DFT results

When hexagonal YCu₃Ga₂ [P6₃/mmc] is calculated with r2SCAN, the E_f is -0.4 eV/atom.
We ran TM on trigonal Y₃Ag₂Al [P3̄m1] (remark: doubtful: it includes the strain energy of another functional's geometry) and found that its E_f is -0.3 eV/atom.
When cubic MgGa₅O₈ [F4̄3m] is calculated with r2SCAN, the E_f is -2.1 eV/atom.
When monoclinic Ba₂Mg₂Ga [C2/c] is calculated with SevenNet-0 (machine-learned potential), the E_f is -0.2 eV/atom.
When monoclinic Sc₂Al₃Ge₂ [C2/m] is calculated with PBEsol, the E_f is -0.5 eV/atom.
We ran r2SCAN on monoclinic Co₅PtNi₂ [Cm] and found that its E_f is 0.0 eV/atom.
We ran HSE06 on tetragonal Cs₂CaCl₄ [I4/mmm] and found that its E_f is -2.3 eV/atom.
When orthorhombic Sr₂BeP₂ [Cmc2₁] is calculated with PET-OMAD-S (machine-learned potential), the E_f is -0.9 eV/atom.
When monoclinic Pt₇Ag₅ [P2/m] is calculated with BLYP (remark: doubtful: it includes the strain energy of another functional's geometry), the E_f is 0.1 eV/atom.
We ran r2SCAN+D3(BJ) on rhombohedral Ta₂Cr₂O₁₁ [R3̄m] and found that its E_f is -2.4 eV/atom.
We ran PBEsol on monoclinic Ba₃WO₆ [P2₁/c] and found that its E_f is -2.8 eV/atom.
When Mo2Ir3Pt3 [Pm] is calculated with PBEsol, the E_f is -0.2 eV/atom.
We ran PBEsol on trigonal Co₃AgCu₂ [P3m1] and found that its E_f is 0.2 eV/atom.
When monoclinic PdNi₅Te₃Se₅ [Cm] is calculated with PBEsol, the E_f is -0.3 eV/atom.
We ran PBEsol on monoclinic PbGe₃Si₄C₄Sn₄ [C2] (remark: doubtful: it relaxed to a cell whose proportions differ from the given one's by over 8%) and found that its E_f is 0.4 eV/atom.
When hexagonal Ta₄SnC₂As [P6̄m2] is calculated with PBEsol, the E_f is -0.6 eV/atom.
When monoclinic Hf₂TiTaS₂Te₅Se [Pm] is calculated with HSE06+D3(BJ) (remark: doubtful: it includes the strain energy of another functional's geometry), the E_f is -1.0 eV/atom.
We ran LDA on Hf4SnGe [P4/mcc] (remark: doubtful: it includes the strain energy of another functional's geometry) and found that its E_f is -0.5 eV/atom.
When orthorhombic HfTa₂SiGe [Pmc2₁] is calculated with PET-MAD-S 1.6 (machine-learned potential), the E_f is -0.6 eV/atom.
We ran HSE06 on monoclinic ordered PbS₀.₂₅Se₀.₇₅ [P2₁/m] and found that its E_f is -0.6 eV/atom.
When monoclinic YScAsTe [Cm] is calculated with PBEsol, the E_f is -1.5 eV/atom.
We ran PBEsol on monoclinic CoRhNi₆Cu₆ [Pm] and found that its E_f is 0.0 eV/atom.
We ran PBEsol on tetragonal ordered Hf₀.₅Ti₀.₅IrNi₂Ge₂ [I4mm] and found that its E_f is -0.4 eV/atom.
We ran rev-vdW-DF2 on monoclinic La₂WMoC₃ [Cm] (remark: doubtful: it includes the strain energy of another functional's geometry) and found that its E_f is -0.2 eV/atom.
When rhombohedral InGa₆P₇ [R3] is calculated with rSCAN (remark: doubtful: it includes the strain energy of another functional's geometry), the E_f is -0.5 eV/atom.
We ran PBEsol on monoclinic YSbS₃ [P2₁/m] and found that its E_f is -1.2 eV/atom.
We ran optB86b-vdW on a sheet of Sn2PtS6 [C2/m] (1 layer) (remark: doubtful: it includes the strain energy of another functional's geometry) and found that its E_f is -0.5 eV/atom.
When monoclinic Sc₆As₂PSb₂Bi [C2/m] is calculated with rMS-RPBEl (remark: doubtful: it includes the strain energy of another functional's geometry), the E_f is -1.2 eV/atom.
We ran HSE06 on rhombohedral RaPtBr₆ [R3̄m] and found that its E_f is -1.2 eV/atom.
When Y2ScRh3 [Cmmm] is calculated with HSE06 (remark: doubtful: it includes the strain energy of another functional's geometry), the E_f is -1.1 eV/atom.
When Ti4AgC3 [P63/mmc] is calculated with rev-vdW-DF2 (remark: doubtful: it includes the strain energy of another functional's geometry), the E_f is -0.8 eV/atom.
When tetragonal Co₂PdNi [I4̄m2] is calculated with PBEsol, the E_f is 0.1 eV/atom.